Simulation summary

1. monoclinic O2Zr [P21/c, no. 14], Si substituting for Zr adjacent to Cl substituting for O, charge -1, on the O site with 3 Zr at 2.05 to 2.16 Å, atom: Cl with 4 Zr at 2.55 to 3.13 Å, 1 Si at 2.68 Å and 9 O at 2.78 to 3.09 Å, part of the defect: DFT (r2SCAN) Bader charge of Cl (ground state) -0.72 e